Within DFT-PBEsol, Cs2CuMnI2Cl4 [Fmmm] (remark: doubtful: the cell and its end members may not have kept one structure) is found to have a Cs2CuMnCl6–Cs2CuMnI6 mixing energy (I4/mmm endmembers as reference) of 29.05 meV/atom.

Within DFT-r2SCAN, ClCs2CuI5Mn [Fmm2] (remark: doubtful: the cell and its end members may not have kept one structure) is found to have a Cs2CuMnCl6–Cs2CuMnI6 mixing energy (I4/mmm endmembers as reference) of 3.639 meV/atom.